formula	symmetry	system	method	result
RuO4	C2/c	+2% biaxial strain in the (001) plane	evGW0@PBEsol	calculated bandgap 5.31 eV
Ag2SbAlTe4	C2	-	hybrid DFT (HSE06)	E_f -0.23 eV atom⁻¹
Fe3Pd3Pt2Ni2	Pm	-	WC	magnetic moment per atom 1.19 μB/atom
SbNiF6	R-3	at 4.5 GPa	DFT (PBEsol)	magnetic moment per atom 0.16 μB/atom